DFT results

orthorhombic rubidium cyanate [Ima2, no. 46]
functional: TASK
computed E_g^dir − E_g (TASK): 0.07 eV

trigonal CaO3Sr2 [P-3m1, no. 164]
functional: TASK
computed E_g^dir − E_g (TASK): 0.17 eV